Calculated properties

hawleyite (CdS), (110)-oriented surface, 16.7 Å film by PW91 => computed smallest direct gap 1.373 eV; vs experimental value: bulk CdS (zincblende, F-43m): band gap 2.4 eV (300 K, direct)